compound & symmetry & theory & volume [Å3/atom] \\
\hline
rhombohedral Ba₂NF & No. 166 & DFT-r2SCAN & 22.9 \\